According to Meep, on r2SCAN with the gap of HSE06, CaY2S4 (space group Fd-3m) has a 193 nm extinction ratio as a wire-grid polarizer of 34.4 dB and a transmittance of the wire-grid polariser at a wavelength of 193 nm of 25 %. According to DFT-HSE06, tetragonal Cd2OTe (space group No. 122) has a calculated bandgap of 0.5 eV. According to DFT-r2SCAN, monoclinic Ag2MgGeS4 (space group No. 7) has a formation energy from the elements of -0.7 eV/atom. At the r2SCAN+U level, MnCr2O4 (space group Fd-3m) shows a shear modulus μ of 71 GPa and an E of 189 GPa. According to DFT-r2SCAN, orthorhombic Pd3Te2 (space group No. 63) has a shear modulus μ of 28 GPa and an E of 77 GPa. According to DFT-HSE06, rhombohedral CuSn2SbTe3Se (space group No. 160) has a calculated bandgap of 0.3 eV. According to DFT-r2SCAN, orthorhombic LiSi7B6 (space group No. 64) has a density of 2.31 g/cm3, a formation energy with respect to competing phases of 58 meV atom⁻¹ and an atomization energy per atom of 5.17 eV/atom. At the PBEsol, from the Fermi surface level, rhombohedral CsHo2Te3 (space group No. 160) shows a mean intraband plasma frequency of 2.77 eV. According to r2SCAN with independent particles and HSE06's gap, at 589 nm, trigonal Hg2TaNbO6 (space group No. 143) has a birefringence at 589 nm (if below the direct band gap) of 0.292 and an index of refraction at λ = 589 nm (if hν is below the direct bandgap) of 2.23. At the vdW-DF3-opt2 level, As3Te2 (space group R-3m) shows a density of 6.29 g/cm3, a formation energy with respect to competing phases of 50 meV atom⁻¹ and a density of states at the Fermi level of 0.53 per eV per atom. According to Ziman's formula (on r2SCAN's electron-phonon coupling, with PBEsol's spin-orbit correction), HfTaZnGa4Si (space group Pmm2) (spin-orbit: if heavy) has a temperature coefficient of the phonon-limited resistivity at room temperature (r2SCAN, with any spin-orbit correction) of 0.373 % per K. According to DFT-r2SCAN, tetragonal SnGeSi2 (space group No. 122) has a shear modulus μ of 51 GPa and an E of 125 GPa.